crystal	system	method	remark	result
Mg-substituted wurtzite ZnO (33.3% cation-site substitution)	(0001)-oriented film at +1% biaxial strain, single Zn32Mg16O48 special quasirandom structure, monodomain	r2SCAN+rVV10	not checked against measurements	stiffness matrix element C11 204 GPa; stiffness matrix element C12 120 GPa; stiffness matrix element C13 108 GPa; stiffness matrix element C33 173 GPa; stiffness matrix element C44 46 GPa
B-substituted wurtzite Ga0.75Sc0.25N (16.7% cation-site substitution)	stress-free, Ga28Sc12B8N48 SQS supercell, one configuration, monodomain	DFT-LDA	not checked against measurements	stiffness matrix element C11 309 GPa; stiffness matrix element C12 151 GPa; stiffness matrix element C13 131 GPa; stiffness matrix element C33 276 GPa; stiffness matrix element C44 82 GPa
wurtzite Al0.75Sc0.25N with Lu on 12.5% of the cation sites	stress-free, one quasi-random Al30Sc12Lu6N48 cell, single domain	DFT (PBEsol)	not checked against measurements	stiffness matrix element C11 276 GPa; stiffness matrix element C12 148 GPa; stiffness matrix element C13 130 GPa; stiffness matrix element C33 178 GPa; stiffness matrix element C44 96 GPa
polar orthorhombic (Pca21) HfO2 with Dy on 6.25% of the cation sites and compensating vacancies on 1.56% of the O sites	stress-free, one quasi-random Hf30Dy2O63 cell, single domain, axis 1 the long one and 3 along the polarization as counted from fluorite	HSE06 hybrid DFT	not checked against measurements	stiffness matrix element C11 357 GPa; stiffness matrix element C22 401 GPa; stiffness matrix element C33 398 GPa; stiffness matrix element C23 129 GPa; stiffness matrix element C13 105 GPa; stiffness matrix element C12 139 GPa
polar orthorhombic (Pca2_1) Hf0.5Zr0.5O2, Y on 6.25% of cation sites, Ge on 3.12% of cation sites, compensating O vacancies on 1.56% of O sites	mechanically free, single Zr15Hf14Y2GeO63 SQS, monodomain, long axis as 1, polarization as 3, sign of P taken from the fluorite reference	r2SCAN meta-GGA	not checked against measurements	stiffness matrix element C11 319 GPa; stiffness matrix element C22 382 GPa; stiffness matrix element C33 385 GPa; stiffness matrix element C23 127 GPa; stiffness matrix element C13 103 GPa; stiffness matrix element C12 128 GPa
polar orthorhombic (Pca21) ZrO2 with Al on 6.25% of the cation sites and F on 3.12% of the anion sites	stress-free, one quasi-random Zr30Al2O62F2 cell, single domain, axis 1 the long one and 3 along the polarization as counted from fluorite	r2SCAN+rVV10	not checked against measurements	stiffness matrix element C11 324 GPa; stiffness matrix element C22 375 GPa; stiffness matrix element C33 378 GPa; stiffness matrix element C23 128 GPa; stiffness matrix element C13 95 GPa; stiffness matrix element C12 125 GPa
Y-substituted wurtzite AlN (8.33% cation-site substitution)	(0001)-oriented film at +2% biaxial strain, single Al44Y4N48 special quasirandom structure, monodomain	r2SCAN+rVV10	not checked against measurements	stiffness matrix element C11 329 GPa; stiffness matrix element C12 118 GPa; stiffness matrix element C13 110 GPa; stiffness matrix element C33 283 GPa; stiffness matrix element C44 118 GPa
La-doped polar orthorhombic ZrO2 (Pca2₁) with La on 6.25% of cation sites, compensating vacancies on 1.56% of O sites, and the dopants filling adjacent cation planes normal to b in turn	mechanically free, Zr30La2O63 cell, monodomain, long axis as 1, polarization as 3, sign of P taken from the fluorite reference	r2SCAN+rVV10	not checked against measurements	stiffness matrix element C11 338 GPa; stiffness matrix element C22 361 GPa; stiffness matrix element C33 353 GPa; stiffness matrix element C23 125 GPa; stiffness matrix element C13 101 GPa; stiffness matrix element C12 135 GPa
wurtzite Al0.67Sc0.33N with substitutional Be (8.33% of cations) and substitutional O (8.33% of anions)	stress-free, Al28Sc16Be4N44O4 SQS supercell, one configuration, monodomain	DFT-LDA	not checked against measurements	stiffness matrix element C11 237 GPa; stiffness matrix element C12 106 GPa; stiffness matrix element C13 78 GPa; stiffness matrix element C33 120 GPa; stiffness matrix element C44 81 GPa
Ca-doped polar orthorhombic HfO2 (Pca2₁) with Ca on 3.12% of cation sites and charge-compensating vacancies on 1.56% of O sites	ε_biax = +3%, (001) film, one Hf31CaO63 SQS, monodomain, axes: 1 long, 3 along P (P = 0 in fluorite)	DFT-LDA	not checked against measurements	stiffness matrix element C11 239 GPa; stiffness matrix element C22 355 GPa; stiffness matrix element C33 338 GPa; stiffness matrix element C23 105 GPa; stiffness matrix element C13 73 GPa; stiffness matrix element C12 63 GPa
Ca-doped polar orthorhombic ZrO2 (Pca2₁) with Ca on 3.12% of cation sites and charge-compensating vacancies on 1.56% of O sites	ε_biax = +1%, (001) film, one Zr31CaO63 SQS, monodomain, axes: 1 long, 3 along P (P = 0 in fluorite)	r2SCAN+rVV10	not checked against measurements	stiffness matrix element C11 316 GPa; stiffness matrix element C22 363 GPa; stiffness matrix element C33 354 GPa; stiffness matrix element C23 115 GPa; stiffness matrix element C13 96 GPa; stiffness matrix element C12 114 GPa
Sr-doped polar orthorhombic HfO2 (Pca2₁) with Sr on 3.12% of cation sites and charge-compensating vacancies on 1.56% of O sites	ε_biax = +3%, (111) film, one Hf31SrO63 SQS, monodomain, axes: 1 long, 3 along P (P = 0 in fluorite)	r2SCAN+rVV10	not checked against measurements	stiffness matrix element C11 219 GPa; stiffness matrix element C22 358 GPa; stiffness matrix element C33 360 GPa; stiffness matrix element C23 100 GPa; stiffness matrix element C13 47 GPa; stiffness matrix element C12 77 GPa
AlN (wurtzite), In content 16.7% of all cation sites, In in alternate (0001) layers only	variable-cell relaxation to zero stress, Al40In8N48 supercell, single-domain state	DFT (PBEsol)	not checked against measurements	stiffness matrix element C11 337 GPa; stiffness matrix element C12 128 GPa; stiffness matrix element C13 103 GPa; stiffness matrix element C33 343 GPa; stiffness matrix element C44 93 GPa
polar orthorhombic (Pca21) HfO2 with Gd on 3.12% of the cation sites and Nb on 3.12% of the cation sites	stress-free, one quasi-random Hf30GdNbO64 cell, single domain, axis 1 the long one and 3 along the polarization as counted from fluorite	DFT (PBEsol)	not checked against measurements	stiffness matrix element C11 379 GPa; stiffness matrix element C22 392 GPa; stiffness matrix element C33 380 GPa; stiffness matrix element C23 130 GPa; stiffness matrix element C13 115 GPa; stiffness matrix element C12 149 GPa
Ga-substituted wurtzite Al0.67Sc0.33N (8.33% cation-site substitution)	(0001)-oriented film at +1% biaxial strain, single Al28Sc16Ga4N48 special quasirandom structure, monodomain	r2SCAN+rVV10	not checked against measurements	stiffness matrix element C11 301 GPa; stiffness matrix element C12 145 GPa; stiffness matrix element C13 131 GPa; stiffness matrix element C33 187 GPa; stiffness matrix element C44 107 GPa
wurtzite GaN with substitutional Zn (2.08% of cations) and substitutional O (2.08% of anions)	stress-free, Ga47ZnN47O SQS supercell, one configuration, monodomain	r2SCAN meta-GGA	not checked against measurements	stiffness matrix element C11 356 GPa; stiffness matrix element C12 131 GPa; stiffness matrix element C13 95 GPa; stiffness matrix element C33 394 GPa; stiffness matrix element C44 96 GPa
Mg-doped polar orthorhombic ZrO2 (Pca2₁) with Mg on 6.25% of cation sites and charge-compensating vacancies on 3.12% of O sites	mechanically free, single Zr30Mg2O62 SQS, monodomain, long axis as 1, polarization as 3, sign of P taken from the fluorite reference	HSE06 hybrid DFT	not checked against measurements	stiffness matrix element C11 310 GPa; stiffness matrix element C22 383 GPa; stiffness matrix element C33 389 GPa; stiffness matrix element C23 128 GPa; stiffness matrix element C13 88 GPa; stiffness matrix element C12 122 GPa
Y-substituted wurtzite Al0.83Sc0.17N (4.17% cation-site substitution)	stress-free, Al38Sc8Y2N48 SQS supercell, one configuration, monodomain	DFT-LDA	not checked against measurements	stiffness matrix element C11 326 GPa; stiffness matrix element C12 150 GPa; stiffness matrix element C13 132 GPa; stiffness matrix element C33 257 GPa; stiffness matrix element C44 98 GPa
Sc-substituted wurtzite AlN (25% cation-site substitution)	(0001)-oriented film at -1% biaxial strain, single Al36Sc12N48 special quasirandom structure, monodomain	DFT-LDA	not checked against measurements	stiffness matrix element C11 337 GPa; stiffness matrix element C12 164 GPa; stiffness matrix element C13 138 GPa; stiffness matrix element C33 258 GPa; stiffness matrix element C44 96 GPa
Sc-substituted wurtzite GaN (8.33% cation-site substitution)	(0001)-oriented film at +2% biaxial strain, single Ga44Sc4N48 special quasirandom structure, monodomain	DFT (PBEsol)	not checked against measurements	stiffness matrix element C11 291 GPa; stiffness matrix element C12 105 GPa; stiffness matrix element C13 94 GPa; stiffness matrix element C33 295 GPa; stiffness matrix element C44 89 GPa
Lu-substituted wurtzite AlN (8.33% cation-site substitution)	(0001)-oriented film at -1% biaxial strain, single Al44Lu4N48 special quasirandom structure, monodomain	DFT (PBEsol)	not checked against measurements	stiffness matrix element C11 356 GPa; stiffness matrix element C12 149 GPa; stiffness matrix element C13 118 GPa; stiffness matrix element C33 328 GPa; stiffness matrix element C44 98 GPa
La-substituted wurtzite Al0.83Sc0.17N (2.08% cation-site substitution)	stress-free, Al39Sc8LaN48 SQS supercell, one configuration, monodomain	HSE06 hybrid DFT	not checked against measurements	stiffness matrix element C11 337 GPa; stiffness matrix element C12 142 GPa; stiffness matrix element C13 124 GPa; stiffness matrix element C33 278 GPa; stiffness matrix element C44 102 GPa
La-substituted wurtzite Al0.67Sc0.33N (16.7% cation-site substitution)	(0001)-oriented film at 0% biaxial strain, single Al24Sc16La8N48 special quasirandom structure, monodomain	r2SCAN+rVV10	not checked against measurements	stiffness matrix element C11 207 GPa; stiffness matrix element C12 125 GPa; stiffness matrix element C13 115 GPa; stiffness matrix element C33 198 GPa; stiffness matrix element C44 71 GPa
(Zn, Ti)-codoped w-AlN with Zn on 16.7% and Ti on 16.7% of cation sites	(0001)-oriented film at +3% biaxial strain, single Al32Zn8Ti8N48 special quasirandom structure, monodomain	DFT (PBEsol)	not checked against measurements	stiffness matrix element C11 285 GPa; stiffness matrix element C12 112 GPa; stiffness matrix element C13 115 GPa; stiffness matrix element C33 184 GPa; stiffness matrix element C44 100 GPa
Lu-substituted wurtzite AlN (25% cation-site substitution)	stress-free, Al36Lu12N48 SQS supercell, one configuration, monodomain	DFT (PBEsol)	not checked against measurements	stiffness matrix element C11 291 GPa; stiffness matrix element C12 136 GPa; stiffness matrix element C13 122 GPa; stiffness matrix element C33 239 GPa; stiffness matrix element C44 90 GPa
wurtzite AlN with B on 4.17% of the cation sites and Lu on 4.17% of the cation sites	stress-free, one quasi-random Al44B2Lu2N48 cell, single domain	r2SCAN meta-GGA	not checked against measurements	stiffness matrix element C11 388 GPa; stiffness matrix element C12 138 GPa; stiffness matrix element C13 113 GPa; stiffness matrix element C33 368 GPa; stiffness matrix element C44 117 GPa
(Zn, Ge)-codoped w-GaN with Zn on 16.7% and Ge on 16.7% of cation sites	stress-free, Ga32Zn8Ge8N48 SQS supercell, one configuration, monodomain	HSE06 hybrid DFT	not checked against measurements	stiffness matrix element C11 345 GPa; stiffness matrix element C12 127 GPa; stiffness matrix element C13 94 GPa; stiffness matrix element C33 377 GPa; stiffness matrix element C44 94 GPa
Y-substituted wurtzite Ga0.75Sc0.25N (4.17% cation-site substitution)	stress-free, Ga34Sc12Y2N48 SQS supercell, one configuration, monodomain	r2SCAN meta-GGA	not checked against measurements	stiffness matrix element C11 285 GPa; stiffness matrix element C12 137 GPa; stiffness matrix element C13 117 GPa; stiffness matrix element C33 246 GPa; stiffness matrix element C44 77 GPa
hexagonal wurtzite ZnO	(0001)-oriented film, ε = +2% (biaxial), monodomain	r2SCAN meta-GGA	not checked against measurements	stiffness matrix element C11 204 GPa; stiffness matrix element C12 118 GPa; stiffness matrix element C13 105 GPa; stiffness matrix element C33 181 GPa; stiffness matrix element C44 43 GPa
polar orthorhombic (Pca21) ZrO2 with Y on 12.5% of the cation sites and Ta on 12.5% of the cation sites	stress-free, one quasi-random Zr24Y4Ta4O64 cell, single domain, axis 1 the long one and 3 along the polarization as counted from fluorite	DFT-LDA	not checked against measurements	stiffness matrix element C11 378 GPa; stiffness matrix element C22 382 GPa; stiffness matrix element C33 354 GPa; stiffness matrix element C23 130 GPa; stiffness matrix element C13 122 GPa; stiffness matrix element C12 158 GPa
Ca-doped polar orthorhombic HfO2 (Pca2₁) with Ca on 6.25% of cation sites and charge-compensating vacancies on 3.12% of O sites	ε_biax = 0%, (111) film, one Hf30Ca2O62 SQS, monodomain, axes: 1 long, 3 along P (P = 0 in fluorite)	DFT (PBEsol)	not checked against measurements	stiffness matrix element C11 355 GPa; stiffness matrix element C22 363 GPa; stiffness matrix element C33 369 GPa; stiffness matrix element C23 125 GPa; stiffness matrix element C13 116 GPa; stiffness matrix element C12 143 GPa
(Ca, Si)-codoped w-AlN with Ca on 16.7% and Si on 16.7% of cation sites	(0001)-oriented film at -1% biaxial strain, single Al32Ca8Si8N48 special quasirandom structure, monodomain	r2SCAN meta-GGA	not checked against measurements	stiffness matrix element C11 326 GPa; stiffness matrix element C12 137 GPa; stiffness matrix element C13 98 GPa; stiffness matrix element C33 301 GPa; stiffness matrix element C44 89 GPa